DFT results

Within r2SCAN, Pb3GeO4 [I4mm] is found to have a V/N of 19.2 A^3/atom.
Within PET-MAD-S 1.6 (machine-learned potential), AgIn2BiS2 [I-4m2] is found to have a C44 of 14.01 GPa, a VRH Poisson's ratio of 0.378, a longitudinal sound velocity v_l (polycrystalline) of 3.289 km/s, a polycrystalline transverse sound velocity of 1.458 km/s and an elastic-constant Debye temperature T_D of 159.9 K.
HgZnMg2S4 [P-42m] was studied in PET-OMat-S (machine-learned potential), where its bulk modulus equals 57 GPa.
Within HSE06, CuMgTlS2 [P2/c] (under 1.5 GPa pressure) is found to have a V/N of 22.5 A^3/atom.
CaSrBa2O4 [P2/m] (shear strain of +3.6% between the [100] and [010] directions) was studied in DD-r²SCANH, where its calculated minimum direct energy gap equals 4.834 eV.
Al3PAs2 [I-4m2] (-1% equibiaxial strain in (001)) was studied in TPSS, where its calculated minimum direct energy gap equals 1.919 eV.
Within HSE06, Na2K4AsSb [P-6m2] is found to have a calculated minimum direct energy gap of 0.749 eV.
CuY3S6 [P-1] was studied in r²SCAN+D3(BJ)-ATM (remark: doubtful: the gap is so narrow that the bands may be inverted), where its orientationally averaged effective hole mass (harmonic average) equals 0.511 mₑ.
SnNi6Ta [P4/mmm] ((110)-plane biaxial strain: +2%, cell clamped out of plane) was studied in r2SCAN, where its lowest optical phonon frequency at Γ (imaginary shown as negative) equals 105.1 1/cm.
Mo4TiNb3 [P4/mmm] was studied in r2SCAN, where its lowest optical phonon frequency at Γ (imaginary shown as negative) equals 52.42 1/cm.
Within HSE06, Ba3Bi2 [P-3m1] is found to have a calculated energy gap of 0.67 eV.
Y4AsP2Se [P2/m] was studied in BEEF-vdW, where its V/N equals 23.6 A^3/atom.